- C1 Mo1 Si1 (I4mm, no. 107), +0.8% biaxial strain in the (001) plane: PBEsol (remark: without LO-TO splitting) highest optical phonon frequency at Γ 457 cm-1
- hexagonal Mg2Ni (P6222, no. 180), -2.4% biaxial strain in the (10-10) plane: PET-OMAD-S (machine-learned potential) E_strain 8.318 meV/atom, average in-plane stress (tensile positive) -3.460 GPa
- rock-salt silicon carbide: PBE DOS near E_F (about ±0.2 eV) 0.149 states/eV per atom
- SnGeBi2Te5 (R3m): LDA (remark: without LO-TO splitting) highest optical phonon frequency at Γ 170 cm-1
- MnZn2Te3 (Imm2): PBE (remark: not the ground state) calculated band gap E_g 0.50 eV
- merenskyite (palladium ditelluride), at 2 GPa: r2SCAN (V − V_0)/V_0 -3.476 %
- Al1 Ga1 In1 P3 (Imm2, no. 44), -1.5% biaxial strain in the (001) plane: PBE a-axis lattice constant 3.930 Å, unit cell dimension b 3.936 Å, cell parameter along the c axis 17.24 Å, mass density 3.791 g/cm³, average nearest-neighbor distance 2.409 Å, minimum first-shell coordination distance d_min of Al 2.378 Å
- P1 Sb1 Sr1 (P4/nmm, no. 129), +2.4% biaxial strain in the (001) plane: PBEsol E_strain 12.12 meV/atom, average in-plane stress (tensile positive) 2.716 GPa
- B1 Li1 Te2 (R3m, no. 160): PBEsol lowest optical phonon frequency at Γ (imaginary shown as negative) 24.87 cm-1
- C1 Hf1 N5 Zr5 (P3m1, no. 156), +3% uniaxial strain along [1-100]: PET-OMat-S (machine-learned potential) E_strain 10.68 meV/atom, longitudinal stress in uniaxial tension (+) or compression (−) 9.405 GPa
- lithium scandium tetrafluoride (LiScF4) (R-3m, no. 166), +3% shear strain between [0001] and [1-100]: PBEsol E_strain 1.032 meV/atom, tangential stress 1.128 GPa
- Al2 Li1 (Fm-3m, no. 225), on the lattice of AuAl2: WC DOS near E_F (about ±0.2 eV) 0.388 states/eV per atom, average v_F 10.89 10⁵ m/s
- S2 Se2 V1 W1 (P-6m2, no. 187): LDA (VWN) DOS near E_F (about ±0.2 eV) 0.422 states/eV per atom, spin polarization near the Fermi level -3.50 %, largest atomic spin magnetic moment 0.471 μB
- NbWSi (P-62m), on the lattice of NbMnSi: PBE DOS near E_F (about ±0.2 eV) 0.383 states/eV per atom
- Co2 Fe1 Ni1 (Pmm2, no. 25): PET-OMat-S (machine-learned potential) ΔE_f -0.01 eV/atom
- Cl2 Cu1 F2 Sc1 (P4mm, no. 99): LDA V/N 15.0 Å^3/atom